r2SCAN gives Ta3Au2C2 [R-3m] a density of 16.12 g/cm³, a cohesive energy of 7.01 eV/atom and a states at Fermi level of 0.525 per eV per atom.
LDA predicts that scandium digermanide (ScGe2) [Cmcm] has a density of 6.11 g/cm³, an energy above competing phases of -35 meV/atom and a states at Fermi level of 0.36 per eV per atom.
r2SCAN predicts that SiSe2 [I-42d] has a density of 3.89 g/cm³, an energy above competing phases of 17 meV/atom and a cohesive energy of 3.75 eV/atom. In the lab, SiSe2 (Ibam) shows a density of 3.65 g/cm³. In the lab, SiSe2 (phase not stated) shows a cohesive energy of 3.61 eV per atom (heats of formation).
r2SCAN predicts that Pr2GaIrO6 [P2_1/c] has a density of 8.73 g/cm³ and an energy above competing phases of 43 meV/atom.